DFT results

Within a mean-field microkinetic model on optB88-vdW//rev-vdW-DF2 (worse than guessing on published processes), thermal ALD of Ru on Ru(0001) from RuF5, then NH3 (doses: 10 Pa for 2 s then 100 Pa for 10 s, with 5 s purges) (remark: this model missed its lab check; no growth of Ru; that may be false, as this functional puts deposition too far uphill) is found to have a net GPC (Ru, 100 °C) of 0.00 atoms/nm², a net GPC (Ru, 200 °C) of 0.00 atoms/nm² and a net GPC (Ru, 300 °C) of 0.00 atoms/nm².